DFT results

compound & space group & system & method & remark & result \\
\hline
Ca2Cu2AsSb & P-6m2 & (11-20) surface, 6.4 Å film & HSE06 & - & electron affinity (EA) 3.53 eV \\
rhombohedral SnY$_8$Sb$_3$Te$_4$ & R$\bar{3}$m & V$_{\mathrm{Y}}^{×}$ center (next to 3 Sb and 3 Te), pure-element reservoirs, 32-atom supercell & r²SCAN+SOC & doubtful: it includes the strain energy of another functional's geometry & ΔE$_f$ 1.96 eV \\
In3NAsSb & Cm & neutral N vacancy, 36-atom cell & HSE06 & - & electronic density of states near the Fermi level (within about 0.4 eV) 0.136 states/eV per atom \\
BiInO3 & R3c & (11-20) surface, 8.8 Å film & LDA & - & valence band maximum below the vacuum level 6.45 eV \\